DFT results

## amorphous InGaZnO₄, O atom (bonded to 2 In and 1 Ga; 3.79 Å from the defect) at an O vacancy (charge +2; the missing O was bonded to 2 In and 1 Zn; nearest metals In at 1.9 Å, In at 2.3 Å, Zn at 2.4 Å, Ga at 3.4 Å and Ga at 3.5 Å)
r²SCAN results
remark: not checked against measurements; a learned potential made the glass; includes a lasting rearrangement of the glass; without the cell's charged background, about 0.2 eV higher per unit of positive charge; with the core hole its sign may differ
initial-state O 1s binding-energy shift (relative to its element's mean in the defect-free film): -0.03 eV
initial-state O 1s binding-energy shift (relative to the same atom without the defect): -0.01 eV